Computed values

Task: estimate the PBEsol+DMFT result for a (110)-oriented surface of Ti$_3$In (#225) (d$_{slab}$ = 6.9 Å).
Answer: largest lasting moment of a d shell in the paramagnet 1.122 μB, largest instantaneous moment of a d shell 1.935 μB and mass enhancement of the quasiparticles 1.751

Task: estimate the PBEsol+DMFT result for SrMo2S6 (C2/m).
Answer: largest lasting moment of a d shell in the paramagnet 0.021 μB and largest instantaneous moment of a d shell 1.722 μB